The (001) face of FeGe$_3$La (I4mm) was studied in r2SCAN meta-GGA, where its specific surface energy equals 1.1 J/m^2.

The (120) surface of CsGaS3 (P21/c) was studied in r2SCAN meta-GGA, where its specific surface energy equals 0.2 J/m^2.

Within r2SCAN meta-GGA, the (103) face of N$_{10}$ScTi$_9$ (P$\bar{1}$) is found to have a specific surface energy of 1.5 J/m^2.

The (001) face of Na$_5$O$_4$Y (Immm) was studied in r2SCAN meta-GGA, where its specific surface energy equals 0.6 J/m^2.

The (001) face of Au$_2$Hf (I4/mmm) was studied in r2SCAN meta-GGA, where its specific surface energy equals 1.7 J/m^2.

The (10$\bar{1}$) face of Hg$_2$Te$_5$Tl$_5$ (C2/m) was studied in r2SCAN+rVV10, where its specific surface energy equals 0.3 J/m^2.

Within r2SCAN meta-GGA, the (11$\bar{2}$0) face of Ge$_3$Ir$_2$ (R$\bar{3}$c) is found to have a specific surface energy of 1.2 J/m^2.

Within r2SCAN meta-GGA, the (111) face of InNi$_2$Ti (Fm$\bar{3}$m) (spin-restricted) is found to have a specific surface energy of 2.0 J/m^2.

Within r2SCAN meta-GGA, the (010) face of CoTc$_2$ (Cmcm) is found to have a specific surface energy of 2.8 J/m^2.

The (001) face of double perovskite Ca$_2$MgO$_6$W was studied in r2SCAN+rVV10, where its specific surface energy equals 1.6 J/m^2.

Within r2SCAN+rVV10, the (010) face of AsMg$_2$N$_3$ (Cmc2$_1$) is found to have a specific surface energy of 1.7 J/m^2.

The (101) face of Ba$_3$Cl$_4$F$_4$Pb (P4mm) was studied in r2SCAN+rVV10, where its specific surface energy equals 0.6 J/m^2.

Within r2SCAN meta-GGA, the (10-1) surface of K3Sr2SbO6 (C2/m) is found to have a specific surface energy of 0.5 J/m^2.

Within r2SCAN+rVV10, the (20$\bar{1}$) face of NOP (Cc) is found to have a specific surface energy of 1.6 J/m^2.

Within r2SCAN+rVV10, the (201) face of Bi$_5$S$_7$ (C2/m) is found to have a specific surface energy of 0.3 J/m^2.

Within r2SCAN meta-GGA, the (01-12) surface of NaLu2F7 (R-3m) is found to have a specific surface energy of 0.4 J/m^2.

The (211) surface of chalcopyrite ZnGeAs2 (I-42d) was studied in r2SCAN meta-GGA, where its specific surface energy equals 0.8 J/m^2.

Within r2SCAN meta-GGA, the (001) face of Ca$_3$Ge$_2$O$_7$ (Cmc2$_1$) is found to have a specific surface energy of 1.2 J/m^2.

Within GGA-PBEsol, the (20$\bar{2}$3) face of HgInLu (P6$_3$mc) is found to have a specific surface energy of 1.1 J/m^2.

The (013) face of C$_8$F$_4$N$_2$ (P2$_1$2$_1$2$_1$) was studied in r2SCAN+rVV10, where its specific surface energy equals 0.1 J/m^2.

Within r2SCAN+rVV10, the (110) surface of Mg3MoN4 (Pmn21) is found to have a specific surface energy of 1.4 J/m^2.

The (100) surface of RuIr2Te6 (C2/m) was studied in r2SCAN meta-GGA, where its specific surface energy equals 0.7 J/m^2.

Within r2SCAN meta-GGA, the (01$\bar{1}$5) face of Bi$_8$S$_3$ (R$\bar{3}$m) is found to have a specific surface energy of 0.3 J/m^2.

The (010) face of Cu$_2$In$_3$La$_3$ (Cmcm) was studied in r2SCAN meta-GGA, where its specific surface energy equals 0.7 J/m^2.